DFT results

Task: estimate the r²SCAN result for rhombohedral Cl₂N₂Ti₃ in R-3m.
Answer: G 31 GPa and Young's modulus E 77 GPa

Task: estimate the r²SCAN result for cubic SeTh in Fm-3m.
Answer: G 30 GPa and Young's modulus E 82 GPa

Task: estimate the r²SCAN result for normal spinel Cl₄Li₂Zn.
Answer: theoretical bandgap 4.95 eV

Q: What does r²SCAN give for orthorhombic Hf₂N₈NbZr₅ in Immm?
A: The average volume per atom is 11.8 Å3/atom.

Q: What does AMSET without the carriers' screening of phonons (r2SCAN's bands fitted to HSE06's, with spin-orbit coupling) give for trigonal KNaSb₂Sn₂ in P3m1 (temperature: 300, bands: hse06, carriers: electrons, doping: 19)?
A: The Seebeck coefficient calculated with AMSET at 300 K and an electron concentration of 10¹⁹ cm⁻³ is -275 μV/K, the AMSET power factor at 300 K and optimal electron doping is 29.4 μW/(cm K²), the AMSET-calculated best-axis power factor (PF) at 300 K, maximized over electron concentration is 35.4 μW/(cm K²), the AMSET peak σS² along the most favourable axis divided by σS² along the least favourable axis at equal n-type doping and 300 K is 2.0 and the maximum n-type thermoelectric figure of merit at 300 K for an assumed κL is 0.58.

Q: What does r²SCAN give for Ti2Re3Al2 in I4/mmm?
A: The density is 11.42 g cm⁻³, the formation energy ΔEcp relative to the most competing phases is 111 meV/atom, the atomization energy per atom is 5.96 eV atom⁻¹ and the density of states at the Fermi energy is 0.87 per eV per atom.

Q: What does r2SCAN+rVV10 give for rhombohedral Ag₃Cd₃GaTe₆ in R3?
A: The density is 6.33 g cm⁻³ and the atomization energy per atom is 2.71 eV atom⁻¹.

Q: What does r2SCAN+rVV10 give for rhombohedral CsH₂I₂Rb₃Se₂ in R3m?
A: The pressure coefficient of the mean refractive index is 44.26 10⁻³ per GPa, the max. stress optical coefficient (SOC) is 32.03 per TPa, the maximum acousto-optic figure of merit M2 for longitudinal waves is 55.80 10⁻¹⁵ s³/kg and the highest value of the Brillouin figure n⁷p²/(ρv) is 312.1 10⁻⁹ m² s/kg.

Q: What does r2SCAN+rVV10 give for hexagonal S₂SnTa in P6₃/mmc (element: Sn)?
A: The range of ¹¹⁹Sn Mössbauer isomer shifts across sites is 0.00 mm/s and the ¹¹⁹Sn quadrupole splitting is 1.28 mm/s.

Q: What does LDA give for the (100) surface of CuTe2 in Pa-3?
A: The γ_surf is 0.36 J/m².

Q: What does r²SCAN give for the (100) surface of Rb2CdGe in Cmcm?
A: The IP is 1.68 eV.

Q: What does r2SCAN+rVV10 give for triclinic Cl₅Ga₃O in P-1?
A: The average volume per atom is 26.4 Å3/atom.

Q: What does HSE06 give for trigonal O₆Pa₂Sr in P-3m1?
A: The average volume per atom is 13.9 Å3/atom.

Q: What does r2SCAN+rVV10 give for the (11-20) surface of Sr2Th2As3P in R-3m?
A: The γ_surf is 1.47 J/m².

Task: estimate the linear response in r2SCAN result for tetragonal Al₃Ti in I4/mmm.
Answer: electron-phonon interaction constant λ 0.14

Task: estimate the r²SCAN result for tetragonal Cu₅SiZn in P4/mmm.
Answer: theoretical bandgap 0.00 eV